Compound, Space group, Case, Method, Remark, Result
iron aluminum silicide Fe₆AlSi₅, Immm, "(001) surface plane, thickness t = 11.7 Å", r²SCAN, "doubtful: the cells may be in different spin or electronic states, so their differences needn't come from the stated change", density of states within about 0.2 eV of the Fermi energy 0.505 states/eV per atom
Ti₂PdZn intermetallic, I4/mmm, -, r²SCAN, -, density of states within about 0.2 eV of the Fermi energy 1.131 states/eV per atom; avg. Fermi velocity v_F 3.771 10⁵ m/s
Sc6Ir5Pt, Cmmm, "(010) surface, 19.9 Å film", PBEsol, -, density of states within about 0.2 eV of the Fermi energy 0.555 states/eV per atom
MgPdAuZn, F-43m, "(110) surface, 11.1 Å film", PBEsol, doubtful, density of states within about 0.2 eV of the Fermi energy 0.361 states/eV per atom
Ta₃Pt₄ intermetallic, I4/mmm, "(110) surface plane, thickness t = 7.1 Å", HSE06, -, density of states within about 0.2 eV of the Fermi energy 0.446 states/eV per atom
Ta3GeSi5, C2, "(001) surface, 13.2 Å film", rev-vdW-DF2, -, density of states within about 0.2 eV of the Fermi energy 0.547 states/eV per atom
Ti₄Ga₅Sn intermetallic, P4/m, -, r²SCAN, -, density of states within about 0.2 eV of the Fermi energy 0.417 states/eV per atom
TiGe, Cmcm, "(001) surface, 12.8 Å film", vdW-DF2, -, density of states within about 0.2 eV of the Fermi energy 0.564 states/eV per atom